compound & space group & system & method & remark & result \\
\hline
wurtzite aluminum nitride & P6$_3$mc & titanium-on-aluminum substitution adjacent to a magnesium-on-aluminum substitution, charge +1, spin 1/2, about Cs symmetry, nucleus: N with 4 Al at 1.89 to 1.90 Å, 2.91 Å from the atom with the most spin & DD-PBE0 on HSE06 geometries & - & ¹⁴N isotropic hyperfine coupling constant 2.55 MHz; ¹⁴N anisotropic hyperfine constant b (A∥ = a + 2b) 3.42 MHz; quadrupolar coupling constant C$_Q$ for nitrogen-14 0.42 MHz; ∫(ρ↑ − ρ↓) dV over the atom's Voronoi cell 0.061 electrons \\
(01$\bar{1}$2) facet of InF$_3$ & - & ligand transfer F* + SiCl3(CH3) → Cl* + SiFCl2(CH3), which hands Cl to a top In atom (originally bonded to 6 F), 1.17 nm^2 surface supercell & rev-vdW-DF2//r2SCAN+rVV10 & not checked against measurements & adsorption energy of the reactant in the initial state, negative when bound -0.41 eV; energy change of reaction, separated reactants to products after desorption -0.81 eV; reaction energy from the separated reactants to the adsorbed products, before desorption -1.00 eV; product desorption energy 0.19 eV \\
InGaZnO4 & P2/m & Sb on Ga's site, Ga and Zn ordered in rows, charge 0, atom: O with 1 Sb at 2.02 Å, 2 Zn at 2.02 Å and 1 Ga at 2.30 Å, 2.0 Å from the defect & HSE06 ΔSCF on r2SCAN geometries & such values missed their lab check & O 1s binding energy shift with respect to the corresponding site in the pristine bulk 0.05 eV; O 1s core-level binding energy shift relative to the average over O sites in the perfect crystal 0.11 eV \\
α-aluminum oxide & R$\bar{3}$c & palladium-on-aluminum substitution, charge 0, spin 1/2, about C1 symmetry, nucleus: O with 4 Al at 1.85 to 1.98 Å, 4.7 Å from the atom with the most spin & HSE06 & - & smallest-magnitude principal value of the ¹⁷O hyperfine tensor -2.17 MHz; ¹⁷O A-tensor eigenvalue of intermediate magnitude -2.19 MHz; ¹⁷O A-tensor eigenvalue of largest magnitude -6.27 MHz; core-polarisation term of the isotropic ¹⁷O HFCC 0.98 MHz \\